Simulation summary

The etch step (*Si)(*SiH)2Si(OH) + H2O(g) + H2O(g) → (*SiH)2Si(OH)2 + *SiH + H2O(g) (H2O breaking the Si-Si back bond, with a second H2O as the proton's relay) on Si(110) with a single hydrogen atom chemisorbed on each first-layer silicon atom (in-plane cell area of 1.25 nm²) was studied in transition-state theory on RPBE//r2SCAN+rVV10 (remark: r2SCAN+rVV10 missed its lab check on barriers; a higher saddle may lie on the way), where its log10 of the forward rate constant (s⁻¹) at 25 °C, starting from the adsorbed reactant equals -21.6.
Within transition-state theory on HSE06-D3(BJ)//r2SCAN+rVV10, the reaction O-AlEt2* + H2O + H2O → O-AlEt(OH)* + C2H6 + H2O (co-reactant's ligand exchange; following O-H* + AlEt3 → O-AlEt2* + C2H6; the grafted Al is bonded to one O and one OH of the surface) on hydroxylated α-cristobalite SiO2(101) with 4.9 single silanols per nm² (surface supercell of 1.63 nm²) (remark: r2SCAN+rVV10 missed its lab check on barriers) is found to have a base-10 logarithm of the rate constant (s⁻¹) at 100 °C, with the adsorbed state as the initial state of 3.1, a base-10 logarithm of the rate constant (s⁻¹) at 200 °C, with the adsorbed state as the initial state of 4.9, a base-10 logarithm of the rate constant (s⁻¹) at 300 °C, with the adsorbed state as the initial state of 6.1 and a base-10 logarithm of the rate constant (s⁻¹) at 400 °C, with the adsorbed state as the initial state of 7.0.
Within transition-state theory on rev-vdW-DF2//r2SCAN+rVV10, the reaction Ge2H6(g) → GeH3* + GeH3* (dissociative adsorption) at two neighbouring rebonded atoms at a step's foot (bare Ge and bare Ge) on Si(001)-(2×1) with SB steps having rebonded edges and H passivation away from the reaction site (surface supercell of 4.73 nm²) (remark: r2SCAN+rVV10 missed its lab check on barriers) is found to have a base-10 logarithm of the rate constant (s⁻¹) at 800 °C, with the adsorbed state as the initial state of 9.7 and a base-10 logarithm of the rate constant (s⁻¹) at 1000 °C, with the adsorbed state as the initial state of 10.1.